Calculated properties

GaN, tungsten interstitial, total magnetic moment 0 μB for q = +4 and 1 μB for q = +3, metastable configuration at q = +3 | HSE (remark: such values missed their lab check) | relaxation energy (charge +4, from the geometry of charge +3) 0.90 eV | Huang Rhys factor (charge +4, from the geometry of charge +3) 32 | effective phonon energy (charge +4, along the +4/+3 configuration coordinate) 25 meV | relaxation energy (charge +3, from the geometry of charge +4) 0.93 eV | Huang Rhys factor (charge +3, from the geometry of charge +4) 33 | effective phonon energy (charge +3, along the +4/+3 configuration coordinate) 25 meV
4H-SiC, rhodium interstitial, overall spin moment 1 μB when the defect charge is +2, 2 μB when it is +1 | r²SCAN (remark: the spin is unsure; such values missed their lab check) | relaxation energy (charge +2, from the geometry of charge +1) 0.40 eV | Huang Rhys factor (charge +2, from the geometry of charge +1) 7.7 | effective phonon energy (charge +2, along the +2/+1 configuration coordinate) 45 meV | relaxation energy (charge +1, from the geometry of charge +2) 0.37 eV | Huang Rhys factor (charge +1, from the geometry of charge +2) 7.6 | effective phonon energy (charge +1, along the +2/+1 configuration coordinate) 41 meV
monoclinic HfO2 (P21/c), Li on Hf's site, net spin 1 μB at charge -2 and 0 μB at charge -3 | DD-r²SCAN (remark: one charge is never the lowest (negative U); from an extrapolated curve; such values missed their lab check) | relaxation energy (charge -2, from the geometry of charge -3) 1.42 eV | Huang Rhys factor (charge -2, from the geometry of charge -3) 39
Si, defect pair of a hydrogen interstitial and a sulfur substitutional, overall spin moment 0 μB when the defect charge is +1, 1 μB when it is 0 | HISS (remark: depends on the cell's size; such values missed their lab check) | relaxation energy (charge +1, from the geometry of charge 0) 0.03 eV | Huang Rhys factor (charge +1, from the geometry of charge 0) 1.0 | effective phonon energy (charge +1, along the +1/0 configuration coordinate) 30 meV | relaxation energy (charge 0, from the geometry of charge +1) 0.03 eV | Huang Rhys factor (charge 0, from the geometry of charge +1) 0.90 | effective phonon energy (charge 0, along the +1/0 configuration coordinate) 28 meV
InGaZnO4 (P2/m), defect pair of an oxygen vacancy and hafnium substituting for indium, ordered cation sublattice, sites In(6 O, d̄ = 2.19 Å) and O(3 In + 1 Zn, d̄ = 2.12 Å), M = 1 μB at q = +2 and 0 μB at q = +1, metastable state for q = +2 | HSE (remark: one charge is never the lowest (negative U); the pair isn't bound at some charges; such values missed their lab check) | relaxation energy (charge +2, from the geometry of charge +1) 1.25 eV | relaxation energy (charge +1, from the geometry of charge +2) 0.99 eV
beta-Si3N4, phosphorus substituting for nitrogen, N sublattice position coordinated by 3 Si atoms, mean separation 1.74 Å, total spin magnetization 0 μB (charge state 0), 1 μB (charge state -1) | r²SCAN (remark: one charge is never the lowest (negative U); such values missed their lab check) | relaxation energy (charge 0, from the geometry of charge -1) 1.87 eV | Huang Rhys factor (charge 0, from the geometry of charge -1) 34 | effective phonon energy (charge 0, along the 0/-1 configuration coordinate) 51 meV | effective phonon energy (charge -1, along the 0/-1 configuration coordinate) 50 meV | emission width at 0 K (hole capture at charge -1) 0.78 eV
α-quartz SiO2 (P3221), defect pair of an oxygen vacancy and boron substituting for silicon, total magnetic moment 0 μB for q = +1 and 1 μB for q = 0, metastable configuration at q = 0 | HISS (remark: such values missed their lab check) | relaxation energy (charge +1, from the geometry of charge 0) 3.19 eV